- carbon (C) (space group Fd3̄m), substitutional La dopant: HSE06 hybrid DFT minimum La–C interatomic distance in charge state -1 2.03 Å, displacement of La from the lattice site in charge state -1 0.05 Å
- 3C-silicon carbide, La-on-Si substitution: HSE06 hybrid DFT minimum La–C interatomic distance in charge state +1 2.29 Å, displacement of La from the lattice site in charge state +1 0.25 Å, minimum La–C interatomic distance in charge state 0 2.29 Å, displacement of La from the lattice site in charge state 0 0.23 Å, minimum La–C interatomic distance in charge state -1 2.28 Å, displacement of La from the lattice site in charge state -1 0.02 Å